Compound  Symmetry  Case  Functional  Result
LuSbPNF2  Pm  2 + 2 superlattice  PET-MAD-S 1.6 (machine-learned potential)  isotropic shear modulus μ (Hill approximation) 17.96 GPa; E<sub>Hill</sub> 49.00 GPa; Voigt-Reuss-Hill Poisson ratio ν<sub>VRH</sub> 0.364; aggregate compressional wave velocity V<sub>P</sub> 3.788 km/s; aggregate shear-wave velocity V<sub>S</sub> 1.752 km/s; elastic Debye temperature θ<sub>D</sub> 224.4 K
ZrTi2VSi4  Pmmm  -  PET-OMAD-S (machine-learned potential)  isotropic shear modulus μ (Hill approximation) 50.51 GPa; E<sub>Hill</sub> 134.8 GPa; Voigt-Reuss-Hill Poisson ratio ν<sub>VRH</sub> 0.334; aggregate compressional wave velocity V<sub>P</sub> 6.380 km/s; aggregate shear-wave velocity V<sub>S</sub> 3.183 km/s; elastic Debye temperature θ<sub>D</sub> 435.2 K
FeCoB<sub>2</sub>  Pmn2<sub>1</sub>, #31  -  PET-OMat-S (machine-learned potential)  isotropic shear modulus μ (Hill approximation) 139.4 GPa; E<sub>Hill</sub> 357.9 GPa; Voigt-Reuss-Hill Poisson ratio ν<sub>VRH</sub> 0.284; aggregate compressional wave velocity V<sub>P</sub> 8.007 km/s; aggregate shear-wave velocity V<sub>S</sub> 4.399 km/s; elastic Debye temperature θ<sub>D</sub> 734.3 K
Ca<sub>3</sub>La<sub>3</sub>Pb<sub>2</sub>  R-3m, #166  periodic 1/1 multilayer  PET-MAD-S 1.6 (machine-learned potential)  isotropic shear modulus μ (Hill approximation) 18.42 GPa; E<sub>Hill</sub> 47.19 GPa; Voigt-Reuss-Hill Poisson ratio ν<sub>VRH</sub> 0.281; aggregate compressional wave velocity V<sub>P</sub> 3.166 km/s; aggregate shear-wave velocity V<sub>S</sub> 1.747 km/s; elastic Debye temperature θ<sub>D</sub> 181.2 K
MoWGe<sub>2</sub>Si<sub>2</sub>  C2/m, #12  periodic 2/2 multilayer  PET-OMat-S (machine-learned potential)  isotropic shear modulus μ (Hill approximation) 137.0 GPa; E<sub>Hill</sub> 328.2 GPa; Voigt-Reuss-Hill Poisson ratio ν<sub>VRH</sub> 0.198; aggregate compressional wave velocity V<sub>P</sub> 6.288 km/s; aggregate shear-wave velocity V<sub>S</sub> 3.861 km/s; elastic Debye temperature θ<sub>D</sub> 520.4 K
InGaPAs  P-4m2  2 + 2 superlattice  GFN1-xTB (tight binding)  isotropic shear modulus μ (Hill approximation) 26.20 GPa; E<sub>Hill</sub> 69.46 GPa; C<sub>11</sub> 105.6 GPa; C<sub>12</sub> 38.52 GPa; C<sub>13</sub> 54.48 GPa; C<sub>33</sub> 90.89 GPa
RbNaH<sub>2</sub>O<sub>2</sub>  Pm, #6  -  MACE-MPA-0 (machine-learned potential)  isotropic shear modulus μ (Hill approximation) 5.35 GPa; E<sub>Hill</sub> 14.12 GPa
SrZnNF  P4/nmm  -  PET-MAD-S 1.6 (machine-learned potential)  isotropic shear modulus μ (Hill approximation) 29.55 GPa; E<sub>Hill</sub> 79.48 GPa; C<sub>11</sub> 139.9 GPa; C<sub>12</sub> 53.99 GPa; C<sub>13</sub> 56.62 GPa; C<sub>33</sub> 155.7 GPa
Hf<sub>3</sub>Zr<sub>3</sub>AlSn  R3, #146  periodic 1/1 multilayer  PET-OMat-S (machine-learned potential)  isotropic shear modulus μ (Hill approximation) 44.73 GPa; E<sub>Hill</sub> 116.5 GPa; maximum zone-centre vibrational frequency of the computational cell 226.9 cm-1; Voigt-Reuss-Hill Poisson ratio ν<sub>VRH</sub> 0.302; aggregate compressional wave velocity V<sub>P</sub> 4.139 km/s; aggregate shear-wave velocity V<sub>S</sub> 2.203 km/s
HfZrCN  P3m1, #156  periodic 1/1 multilayer  MACE-MPA-0 (machine-learned potential)  isotropic shear modulus μ (Hill approximation) 134.1 GPa; E<sub>Hill</sub> 339.4 GPa; maximum zone-centre vibrational frequency of the computational cell 627.9 cm-1; Voigt-Reuss-Hill Poisson ratio ν<sub>VRH</sub> 0.265; aggregate compressional wave velocity V<sub>P</sub> 6.524 km/s; aggregate shear-wave velocity V<sub>S</sub> 3.687 km/s
TaVCN  P3m1, #156  -  MACE-MPA-0 (machine-learned potential)  isotropic shear modulus μ (Hill approximation) 101.2 GPa; E<sub>Hill</sub> 270.9 GPa; C<sub>11</sub> 482.4 GPa; C<sub>12</sub> 184.9 GPa; C<sub>13</sub> 159.1 GPa; C<sub>33</sub> 542.5 GPa
ordered Ta<sub>0.5</sub>Nb<sub>0.5</sub>C  P-6m2, #187  -  MACE-MPA-0 (machine-learned potential)  isotropic shear modulus μ (Hill approximation) 77.40 GPa; E<sub>Hill</sub> 212.9 GPa; C<sub>11</sub> 392.3 GPa; C<sub>12</sub> 328.1 GPa; C<sub>13</sub> 146.2 GPa; C<sub>33</sub> 536.9 GPa